DFT results

formula & space group & theory & remark & result \\
\hline
Pb$_{4}$Sn$_{4}$C$_{5}$Ge$_{3}$ & P3m1, No. 156 & optB88-vdW & doubtful: it includes the strain energy of another functional's geometry & formation energy 0.90 eV/atom \\
Hf3Ru2N5 & Immm & PW91 & - & density of states within about 0.2 eV of the Fermi level 0.240 states/eV per atom \\
ordered Sn$_{0.75}$Si$_{0.25}$O$_{2}$ & P2, No. 3 & MACE-MPA-0 (machine-learned potential) & - & lowest optical phonon at the zone centre (negative if imaginary) 135.9 cm⁻¹ \\
MoW$_{2}$Si$_{6}$ & C2/m, No. 12 & PET-MAD-S 1.6 (machine-learned potential) & - & formation energy -0.37 eV/atom \\